crystal	symmetry	theory	remark	result
Mg1 Pb4 Se5	R-3m	GFN1-xTB (tight binding)	-	volume 24.8 Å³ per atom
Zr2O	P-3m1	r2SCAN	-	density 6.824 g/cm³; mean distance to the nearest neighbour 2.321 Å; lattice constant a 3.275 Å; lattice constant c 5.200 Å; mean distance from the Zr site to its 3 nearest neighbours 2.321 Å
Co1 Ir1 Nb2 Ni8	P-4m2	r2SCAN	doubtful: two programs disagree under PBEsol	magnetic moment 0.35 μB per atom
In1 O8 P2 Ta1	C2/m	PBEsol	-	median energy of the optical transitions 6.701 eV